Crystal & Space group & Theory & Electronic permittivity by r2SCAN \\
\hline
indium vanadate-III & - & r2SCAN meta-GGA & 3.86 \\
ordered GaSb$_{0.25}$As$_{0.75}$ & P$\bar{4}$3m & r2SCAN meta-GGA & 13.00 \\
MgCd2Se2S & Cmc21 & r2SCAN meta-GGA & 5.24 \\
Mg$_4$Sb$_2$O$_9$ & P$\bar{3}$c1 & r2SCAN meta-GGA & 3.35 \\
Cd$_2$Ge$_2$As$_3$P & C2 & r2SCAN meta-GGA & 13.54 \\
PbBe$_2$SiP$_4$ & I$\bar{4}$ & r2SCAN meta-GGA & 11.48 \\
ordered Mg$_{0.8}$Hg$_{0.2}$S & I$\bar{4}$ & r2SCAN meta-GGA & 4.37 \\
In$_2$BaP$_2$ & P2$_1$/m & r2SCAN meta-GGA & 10.84 \\